compound, symmetry, system, method, mean outward shift of the defect site's first shell of neighbours [Å], largest shift of a host atom [Å]
Na2AuAs, No. 63, "neutral V_{Na} center, supercell size: 32 atoms", DFT (PBE), -0.063, 0.378
ringwoodite (Mg2SiO4), -, "neutral V_{Mg} center, supercell size: 56 atoms", DFT (PBE), 0.100, 0.144
PbCd2Zn3Se6, No. 8, "neutral V_{Cd} center (site 1 of 2), supercell size: 36 atoms", DFT (PBE), -0.224, 0.554
Al2Cu, No. 164, "neutral V_{Al} center, +2% biaxial strain in the (0001) plane (cubic {111}), 27-atom supercell", DFT (PBEsol), -0.022, 0.157
ordered Ga0.5Al0.5N, No. 156, "neutral V_{Ga} center, supercell size: 36 atoms", DFT (PBEsol), 0.169, 0.189
ZrSSe, No. 156, "neutral V_{S} center (site 1 of 3), supercell size: 36 atoms", r²SCAN+D3(BJ), 0.069, 0.071
Hf4AlN3, P63/mmc, "neutral Al vacancy, 48-atom cell", DFT (PBE), -0.012, 0.056
GaNbC2, No. 186, "neutral V_{Ga} center, supercell size: 32 atoms", DFT (PBEsol), 0.132, 0.196
NiFe, P-6m2, "neutral Ni-on-Fe antisite, 36-atom cell", DFT (PBEsol), -0.004, 0.008
GeSSe, No. 156, "neutral S_{Se} center (site 1 of 2), supercell size: 24 atoms", PBE+D3(BJ), -0.025, 0.026
SrIn2P2, No. 194, "neutral In_{Sr} center, supercell size: 30 atoms", DFT (PBE), -0.052, 0.053
GaAlAsSb, No. 160, "neutral V_{Al} center, 28-atom supercell, +0.8% in-plane biaxial strain, (0001)-oriented in the ordered crystal's frame", DFT (PBE), -0.119, 0.351
Cd3Zn3S5Se, No. 156, "neutral V_{S} center (site 3 of 5), supercell size: 36 atoms", DFT (PBEsol), 0.005, 0.770
CaCuP, No. 194, "neutral V_{P} center, supercell size: 24 atoms", DFT (PBEsol), 0.116, 0.116
chalcopyrite AgAlS2, -, "neutral Ag_{Al} center, supercell size: 32 atoms", DFT (PBE), 0.185, 0.195
ZnCdGaAl3O8, No. 160, "neutral V_{Al} center, supercell size: 28 atoms", r2SCAN meta-GGA, 0.186, 0.264
Hf3As2S3, No. 189, "neutral V_{Hf} center, supercell size: 24 atoms", r2SCAN meta-GGA, 0.175, 0.648
ordered SnS1.75Se0.25, No. 6, "neutral V_{Sn} center (site 3 of 4), supercell size: 24 atoms", r²SCAN+D3(BJ), -0.267, 1.304
RuMo3Si8, No. 65, "neutral V_{Mo} center (site 1 of 2), supercell size: 24 atoms", DFT (PBEsol), -0.119, 0.179
BaSrTi2O6, I4mm, "neutral Ba vacancy, 40-atom cell", DFT (PBE), 0.027, 0.083
TiCoNiSi6, P3m1, "neutral Ti vacancy, 36-atom cell", DFT (PBEsol), -0.058, 0.085
VSe2, No. 164, "neutral Vac_{V} center, 24-atom simulation cell, +1.5% equibiaxial strain parallel to (0001)", PBE+D3(BJ), -0.071, 0.087
ordered In0.5Ga1.5O3, No. 146, "neutral V_{Ga} center (site 2 of 3), supercell size: 40 atoms", DFT (PBEsol), 0.168, 0.204
B2 PdCu, Pm-3m, "neutral Pd-on-Cu antisite, 32-atom cell", r2SCAN meta-GGA, 0.059, 0.059